First-principles data

formula; symmetry; system; theory; remark; result
Pca2₁ ZrO2 with 12.5% La on cation sites and compensating vacancies on 3.12% of O sites, dopants filling adjacent cation planes perpendicular to the b axis in turn; -; stress-free, Zr28La4O62 cell, uniform polarization reversal with the polar and spacer layers swapping roles; HSE06 on r2SCAN+rVV10 geometries; -; calculated bandgap energy (at the transition state) 5.0 eV
β-molybdenum disilicide; P6_222; potassium at an interstitial site; HSE06 hybrid DFT; "the guest may have taken a host atom's site; this charge state isn't settled"; "nearest-neighbor K-Si distance (charge state +1) 2.65 Å; nearest-neighbor K-Si distance (charge state -3) 2.53 Å"
InGaZnO4:Hf (R3m, 25% substitution on the In site, [Hf] = 3.1×10²¹ cm⁻³); -; crystal with Ga and Zn in separate layers, periodic array of neutral dopants, at the undoped r2SCAN lattice, no spin-orbit coupling; r2SCAN meta-GGA; the same calculation in HSE06 missed its lab check; "band-filling shift of the absorption edge for as many electrons in the rigid bands of the dopant-free host 1.984 eV; m*e,opt of the undoped host in the RBA at matched carrier density 0.659 m0; bare plasma frequency ωp of the pristine host under rigid-band n-type doping to the same carrier density 2.53 eV"
the gas-phase dissociative electron attachment e⁻ + CH3CHFCH3 → CH3CFCH3 + H⁻; -; parent molecule: 2-fluoropropane; ωB97M-V//ωB97X-D3(BJ); not checked against measurements; thermodynamic threshold energy at 0 K 3.36 eV
the gas-phase dissociation As(NH2)3 → As(NH2)2 + NH2; -; -; CCSD(T)//ωB97X-D3(BJ); not checked against measurements; bond dissociation energy at 0 K 3.03 eV
B2H6/α-cristobalite SiO2(101), single-silanol density 4.9 nm⁻²; -; coverage 0.61 per nm², intact; RPBE-D3//r2SCAN+rVV10; the same calculation in r2SCAN+rVV10 missed its lab check; adsorption energy (negative if bound) -0.25 eV
Pt(111) (clean surface); -; "tricarbonyl(trimethylenemethane)ruthenium adsorbed on a full inhibitor layer of ethanol (bound by EtOH → C2H5O* + ½ H2; 4.2 per nm²), 1.67 nm² cell"; transition-state theory on optB88-vdW//r2SCAN+rVV10; "not checked against measurements; the reference layer relaxed to a lower form; with estimated vibrations"; "log10 of the molecular desorption rate constant in s⁻¹ at 150 °C 11.9; log10 of the molecular desorption rate constant in s⁻¹ at 250 °C 13.0"
cyclic surface species cyclo[C(CH2CH3)(SiI)CHCHCHCH] on the mixed nickel/silicon-terminated NiSi(111) face; -; -; optB88-vdW//rev-vdW-DF2; the same calculation in rev-vdW-DF2 missed its lab check; formation energy with CH4(g), SiH4(g), HI(g) and H2(g) as reference species 4.27 eV
W(110) (clean surface); -; "reaction Mo(CO)6 → Mo(CO)5* + CO* at a full inhibitor layer of trimethylamine (bound by NMe3 → C3H8N* + ½ H2; 3.4 per nm²), 1.48 nm² cell"; rev-vdW-DF2//r2SCAN+rVV10; "not checked against measurements; other bonds change too; the inhibitors move aside, over an unknown barrier"; reaction energy with the products still adsorbed, referenced to the separated reactants -3.66 eV
gaseous CrCl4; -; name: chromium tetrachloride; ωB97M-V//ωB97X-D3(BJ); "not checked against measurements; unsure, as CCSD(T) disagrees"; "vertical IP 10.78 eV; adiabatic ionisation energy 10.60 eV; adiabatic electron affinity Eea 4.32 eV"
an extra Sb atom in organosilicate glass (SiCOH) with one methyl group to each Si; -; charge 0, mean over cells; r2SCAN meta-GGA; "not checked against measurements; the glass is a bond-switching model; an electronic state is unsure"; migration barrier over 10 Å from the lowest-energy site 2.09 eV
CH3-functionalized silicon (111) with a single Si-CH3 bond at each outermost atom; -; etch step (*Si)3Si(CH3) + H2O(g) + H2O(g) → (*Si)2Si(CH3)(OH) + *SiH + H2O(g) (H2O breaking the Si-Si back bond, with a second H2O as the proton's relay), 1.15 nm² cell; rev-vdW-DF2//r2SCAN+rVV10; not checked against measurements; "E(slab with both reactants co-adsorbed) − E(slab) − ΣE(isolated molecules) -0.45 eV; ΔE_rxn with reactants and products at infinite separation 0.82 eV; energy of reaction from infinitely separated reactants to surface-bound products prior to desorption 0.52 eV; E_des of the gaseous product 0.30 eV"
gaseous MoO; -; name: molybdenum monoxide; PBE0-D3(BJ)//ωB97X-D3(BJ); a ground state's spin is unsure; adiabatic ionisation energy 7.63 eV
hydrolysis of the Si–O bond in the SiO2 cluster model Si(OSiH3)3-OH by H2O in aqueous solution; -; 3 further explicit waters, in pure water, associative path; ωB97M-V/SMD//B3LYP-D4; this method missed its lab check; "Gibbs energy change ΔG for forming the prereaction complex from the separated reactants at 25 °C 15.9 kJ/mol; G_rel of the 1st intermediate (adduct, T = 25 °C, referenced to separated reactants) 54.5 kJ/mol; free energy of intermediate 2 (an adduct) with respect to the isolated reactants at 25 °C 81.7 kJ/mol; G(INT3, adduct) − G(separated reactants) at 25 °C 52.4 kJ/mol; Gibbs free energy change from the separated reactants to the product complex at 25 °C 17.8 kJ/mol"
TiO2:Sr (rutile, 2 Sr_Ti + 2 V_O in 8 f.u.); -; lowest arrangement found, stress-free, space group P1, the ideal rutile cell's axes a ≤ b, single domain at 0 K and fixed strain; GGA-PBEsol; "the same calculation in r2SCAN+rVV10 missed its lab check; the rutile cell is probably only metastable; the rutile cell is partly reconstructed; functionals give different forms of the rutile cell; undoped rutile TiO2 comes out much too soft"; "effective k value along c over ±1 MV/cm 23.7; field-induced polarization at 1 MV/cm along the c axis 2.01 μC cm⁻²; ESD at 1 MV/cm along c 1.00 J/cm³"
Ta substituting for one Ti atom at a depth of 1.3 Å in Al-terminated γ-TiAl(110); -; indices of the four-atom cell; rev-vdW-DF2; -; "z(Ta) − z(top atoms of clean surface) -1.33 Å; Ta offset from the lattice site 0.02 Å; minimum Ta–Al interatomic distance 2.81 Å; minimum Ta–Ti interatomic distance 2.81 Å; Bader effective charge of Ta -0.68 e; maximal displacement magnitude among host atoms 0.02 Å"
gas-phase reaction MoF6 + Si(NH2)(OSiH3)3 → Mo(NHSi(OSiH3)3)F5 + HF; -; "second reactant: a molecular model of an amino group on oxide; surface modeled: silicon oxynitride"; ωB97X-D3(BJ); -; "entropy of activation at 298 K and 1 bar (singlet pathway, from separated reactants) -207.6 J/(mol K); ΔE_ZPE (singlet TS minus separated reactants) 2.7 kJ/mol"
single gas-phase pair of neutral Al and Co atoms; -; lowest electronic state found; scalar-relativistic r2SCAN; -; "energy spacing of the two most stable electronic configurations identified at an interatomic distance of 0.5 Å 0.19 eV; energy spacing of the two most stable electronic configurations identified at an interatomic distance of 0.6 Å 0.28 eV; energy spacing of the two most stable electronic configurations identified at an interatomic distance of 0.7 Å 0.16 eV; energy spacing of the two most stable electronic configurations identified at an interatomic distance of 0.8 Å 0.55 eV; energy spacing of the two most stable electronic configurations identified at an interatomic distance of 0.9 Å 0.67 eV; energy spacing of the two most stable electronic configurations identified at an interatomic distance of 1 Å 0.21 eV"
TiSi; Pnma; 0.2 at.% excess Si; RPBE + transition-state theory with r2SCAN vibrations; "the same calculation in r2SCAN missed its lab check on diffusion in compounds; leaves out a mechanism that could be faster; a lower path may exist"; "Ea(Ti, ∥ c, 300 °C) for net transport, non-tracer 2.85 eV; log₁₀(Dc / cm² s⁻¹) for net Ti transport at 100 °C (non-tracer) -43.2; log₁₀(Dc / cm² s⁻¹) for net Ti transport at 300 °C (non-tracer) -29.8; log₁₀(Dc / cm² s⁻¹) for net Ti transport at 400 °C (non-tracer) -26.1"
H at an interstitial site in low-density amorphous InGaZnO4, ρ = 4.75 g cm⁻³; -; 168-atom sample no. 6; r2SCAN + transition-state theory; "a learned potential made the glass; the activation energy is too high, to judge by measurements"; "log₁₀ Dq (cm² s⁻¹), q = +1, at 100 °C -20.8; log₁₀ Dq (cm² s⁻¹), q = +1, at 200 °C -16.8; log₁₀ Dq (cm² s⁻¹), q = +1, at 300 °C -14.1; log₁₀ Dq (cm² s⁻¹), q = +1, at 400 °C -12.2"
Al3Sc (scandium trialuminide); Pm-3m; suspended (110)-oriented film, 0.72 nm in thickness,, 5 atomic layers, both faces Al-terminated, 300 K, current along [1-10]; r2SCAN meta-GGA; not checked against measurements; "G_ball/W 6.08 G₀/nm; conductance per unit cross-section in the ballistic limit 0.652 ×10¹⁵ S/m²; ballistic conductance per unit area relative to bulk 1.14; σ/σ_bulk (same constant τ) 0.808"
adsorbate-free monoclinic HfO2(-111) surface; -; ordered monolayer of the carboxylic acid C13H23F3O2 (R-COOH → RCOO* + H*, R = 12,12,12-trifluorododecyl, H* on a surface anion); r2SCAN+rVV10 on rev-vdW-DF2 geometries; "not checked against measurements; a small difference, which magnifies errors"; reaction energy per additional molecule as coverage goes from 2.29 to 4.58 nm⁻² (negative if favourable) -2.4 eV
the reaction Rh(CH2CHCH)(CO)2* → Rh(CO)2* + CH2CHCH* on Si-terminated MnP-type RhSi(011) (axes b < a < c); -; -; harmonic transition-state theory on r2SCAN+rVV10//rev-vdW-DF2; the same calculation in rev-vdW-DF2 missed its lab check on barriers; "log10 of the forward rate constant in s⁻¹ at 200 °C 12.9; log10 of the forward rate constant in s⁻¹ at 300 °C 12.9; log10 of the forward rate constant in s⁻¹ at 400 °C 12.9; lg(k_rev/s⁻¹) at 300 °C, site-normalised, unit coverages 9.0"
gaseous TaO2F; -; name: fluorodioxotantalum; ωB97X-D3(BJ); -; "Hirshfeld partial charge on tantalum 1.08 e; q_Hirshfeld per O atom -0.42 e; Hirshfeld partial charge on fluorine -0.25 e"
single gas-phase pair of neutral Cr and Pd atoms; -; lowest electronic state found; scalar-relativistic r2SCAN; -; "highest occupied orbital eigenvalue εH at 0.6 Å -3.48 eV; highest occupied orbital eigenvalue εH at 0.7 Å -4.06 eV; highest occupied orbital eigenvalue εH at 0.8 Å -4.18 eV; highest occupied orbital eigenvalue εH at 0.9 Å -4.31 eV; highest occupied orbital eigenvalue εH at 1 Å -4.34 eV; highest occupied orbital eigenvalue εH at 1.1 Å -3.58 eV"
amorphous In-Ga-Zn oxide (In:Ga:Zn = 3:1:1); -; "O atom (neighbours Ga at 1.94 Å (which has 4 O), In at 2.07 Å (5 O), In at 2.24 Å (5 O), In at 2.39 Å (6 O); 2.27 Å from the defect) at an O vacancy holding one H (charge +1; as H on metal; the missing O was bonded to 2 In and 1 Ga; nearest metals Ga at 1.6 Å, In at 2.2 Å, In at 2.6 Å, In at 3.2 Å and In at 3.6 Å)"; LAK on r2SCAN geometries; "such values missed their lab check; a learned potential made the glass"; "¹⁷O quadrupole coupling constant (C_Q) 2.31 MHz; quadrupole asymmetry parameter η 0.54"
WC (tungsten carbide); P-6m2; Mo(i) migration; optB86b-vdW on r2SCAN geometries; not checked against measurements; "migration energy in the (001) plane 2.15 eV; upper limit on the migration energy for diffusion in all three dimensions 3.71 eV; E_sol of Mo at the highest saddle point (μ_Mo = E_bulk) 13.16 eV"
F interstitial in amorphous In-Ga-Zn-O (In:Ga:Zn = 5:1:3); -; at a site where it rests at charge -1 as a fluoride ion, with F bonded to In at 2.23 Å, In at 2.27 Å, In at 2.32 Å, Fermi level at the conduction band minimum, against ½F2; HSE06 hybrid DFT; "a learned potential made the glass; not checked against measurements; one site in one model"; E^f (q = -1) -2.39 eV
single gas-phase pair of neutral Ge and Kr atoms; -; lowest electronic state found, positive if the Kr end is positive; scalar-relativistic r2SCAN; -; "μ(R = 0.6 Å) 1.49 D; μ(R = 0.7 Å) 2.90 D; μ(R = 0.8 Å) 3.27 D; μ(R = 0.9 Å) 3.62 D; μ(R = 1 Å) 3.92 D; μ(R = 1.1 Å) 4.18 D"
one added water molecule (whole or as two hydroxyls) in amorphous In-Ga oxide (In:Ga = 3:1); -; -; HISS; "a learned potential made the glass; not checked against measurements, and a related check on crystals missed"; standard deviation over sites beside voids of the energy as two hydroxyls less that as the whole molecule 0.54 eV
the gas-phase reaction BH2Et → BH + C2H6; -; -; CCSD(T)//PBE0-D3(BJ); not checked against measurements; ΔH_rxn at 298 K 332.1 kJ/mol
wz-AlN with Ge and compensating vacancies on 6.25% and 2.08% of the cation lattice sites, respectively; -; stress-free, one quasi-random Al44Ge3N48 cell, uniform polarization reversal through the layered hexagonal structure; r2SCAN+rVV10; not checked against measurements; "transition-state energy for polarization switching, relative to the initial polar state 226.3 meV per formula unit; energy difference between the reversed and initial states at fixed dopant positions 1.7 meV per formula unit; c-axis spontaneous polarization, half the polarization change on switching 134.7 μC cm⁻²"